formula	system	theory	remark	result
an O vacancy with added N near the interface of amorphous La2O3 on amorphous SiO2	1.8 Å into the amorphous La2O3 from interface 1	HISS	one site in one model; the passivant doesn't stay bonded at the defect; includes a wider rearrangement of the stack; an unsure charge correction; its depth differs with its charge; the same calculation in HSE06 missed its lab check	ε(+4/+1) − E_VBM, a-La₂O₃ 2.78 eV
O vacancy near the amorphous La₂O₃/amorphous HfO₂ interface	1.3 Å into the amorphous HfO2 from interface 1, at a site bonded to 3 Hf + 1 La	r2SCAN	one site in one model; the glass itself may hold the carrier; the defect moves or rebonds away from this site; a lower structure may be missing; the same calculation in HSE06 missed its lab check	ε(+2/0) − E_VBM, a-La₂O₃ 3.25 eV